WSSe bilayer sliding from AbA BcB to AbA CaC stacking, lower layer Se-W-S and upper layer S-W-Se from the bottom, ε_biaxial = +2%, registry given bottom first, anions in caps by r²SCAN+rVV10 (remark: not checked against measurements) -> interlayer slip barrier per unit interface area 1.730 meV Å⁻², maximum interfacial shear stress between the sliding layers 460 MPa, C11 (2D, monolayer) 125.6 N/m, C12 (2D, monolayer) 26.7 N/m